According to optB88-vdW//rev-vdW-DF2, the reaction MoOCl* → MoO* + Cl* on Si-terminated Mo3Si(110) precovered with 14.8 Si per nm² (1.35 nm² cell) (remark: the same calculation in rev-vdW-DF2 missed its lab check on clean surfaces' barriers; the layer has a lower arrangement that the search missed; the surface itself rearranges) has a ΔE_TS relative to the clean surface (gas-phase reference for both) of -0.37 eV. At the rev-vdW-DF2 level, the reaction Ru(EtCp)2* → Ru(cyclo[C(CH2CH3)CCHCHCH])(EtCp)* + H* on Ru(10-15) precovered with 5.9 CO per nm² (lateral cell area: 1.69 nm²) (remark: this method missed its lab check on clean surfaces' barriers; the barrier may be too low, as DFT didn't follow the whole path) shows a ΔE_TS relative to the clean surface (gas-phase reference for both) of -0.24 eV. At the rev-vdW-DF2 level, I loss from adsorbed SiH2I2 to give SiH2I* and I* on the Co/Si termination of CoSi(100) in the presence of preadsorbed Si (13.7 atoms nm⁻²) (lateral cell area: 1.17 nm²) (remark: this method missed its lab check on clean surfaces' barriers; it binds differently on the clean surface) shows a ΔE_TS relative to the clean surface (gas-phase reference for both) of 2.06 eV. According to RPBE//rev-vdW-DF2, the reaction Ti(CH3CH(CH3)O)4* → Ti(CH3CH(CH3)O)3* + CH3CH(CH3)O* on Si-terminated C54-TiSi2(111) precovered with 7.7 Cl per nm² (1.82 nm² cell) (remark: the surface itself rearranges; the layer rearranges into a higher form than its reference, and a lower one may exist; may include a further rebuilding of the surface; it binds differently on the clean surface) has a ΔE_TS relative to the clean surface (gas-phase reference for both) of 2.22 eV. At the optB88-vdW//rev-vdW-DF2 level, the reaction Si3H8* → SiH3SiHSiH3* + H* on Si-terminated tetragonal MoSi2(112) precovered with 1.8 C6H6 per nm² (1.65 nm² cell) (remark: the same calculation in rev-vdW-DF2 missed its lab check on clean surfaces' barriers; the clean surface's cell may differ in width; it binds differently on the clean surface) shows a ΔE_TS relative to the clean surface (gas-phase reference for both) of 0.04 eV. According to rev-vdW-DF2, the reaction SiH2I2* → SiH2I* + I* on Ru/Si-terminated CsCl-type RuSi(110) precovered with 7.2 Cl per nm² (0.97 nm² cell) (remark: this method missed its lab check on clean surfaces' barriers; the surface itself rearranges; only an estimate, as no saddle converged; it binds differently on the clean surface; the clean surface's value is doubtful) has a ΔE_TS relative to the clean surface (gas-phase reference for both) of 1.29 eV. At the r²SCAN+rVV10//rev-vdW-DF2 level, the reaction Ir(C2H4)2(acac)* → Ir(CH3C(O)CC(CH3)O)(C2H4)2* + H* on Ir(211) precovered with 6.6 CH3 per nm² (1.82 nm² cell, acac: acetylacetonate) (remark: the same calculation in rev-vdW-DF2 missed its lab check on clean surfaces' barriers; the barrier may be far too high, as the path may not begin at the reactant's lowest pose; DFT didn't follow the whole path; it binds differently on the clean surface) shows a ΔE_TS relative to the clean surface (gas-phase reference for both) of 3.32 eV. At the rev-vdW-DF2 level, CH3OH* → CH3O* + H* on EtCp-precovered Mo(110) (2.3 EtCp/nm²) (lateral cell area: 1.75 nm²) (remark: this method missed its lab check on clean surfaces' barriers; it binds differently on the clean surface; the clean surface's cell may differ in width) shows a ΔE_TS relative to the clean surface (gas-phase reference for both) of 0.50 eV. At the optB88-vdW//rev-vdW-DF2 level, the reaction Ru(chd)(CO)3* → Ru(cyclo[CH2CHCHCHCHCH])(CO)3* + H* on Al-terminated RuAl(100) precovered with 14.9 Al per nm² (1.61 nm² cell, chd: 1,3-cyclohexadiene) (remark: the same calculation in rev-vdW-DF2 missed its lab check on clean surfaces' barriers; the layer is metastable; it binds differently on the clean surface) shows a ΔE_TS relative to the clean surface (gas-phase reference for both) of 1.10 eV. According to r²SCAN+rVV10//rev-vdW-DF2, the reaction SiH3N(CH3)2* → N(CH3)2* + SiH3* on Si-terminated CoSi2(111) precovered with 3.4 acac per nm² (1.49 nm² cell, acac: acetylacetonate) (remark: the same calculation in rev-vdW-DF2 missed its lab check on clean surfaces' barriers; the layer has a lower arrangement that the search missed; the surface itself rearranges; counts from the reactant's rearranged layer; the top may be too high, as its layer is in a higher form than the reactant's; it binds differently on the clean surface; the clean surface's cell may differ in width; the clean surface's value is doubtful) has a ΔE_TS relative to the clean surface (gas-phase reference for both) of 1.68 eV. According to RPBE//rev-vdW-DF2, the reaction AlH3(N(CH3)3)* → AlH2(N(CH3)3)* + H* on Al/Ni-terminated NiAl(110) precovered with 1.2 iPr-amd per nm² (1.64 nm² cell, iPr-amd: N,N'-diisopropylacetamidinate) (remark: the clean surface's cell may differ in width) has a ΔE_TS relative to the clean surface (gas-phase reference for both) of 1.01 eV. According to r²SCAN+rVV10//rev-vdW-DF2, Rh(acac)(CO)2(ads) → Rh(acac)(CO)(ads) + CO(ads) on Rh(211) at a precoverage of 4.5 Si nm⁻² (1.78 nm² cell, acac: acetylacetonate) (remark: the same calculation in rev-vdW-DF2 missed its lab check on clean surfaces' barriers; the slab's lower magnetic state isn't used; it binds differently on the clean surface) has a ΔE_TS relative to the clean surface (gas-phase reference for both) of 1.11 eV.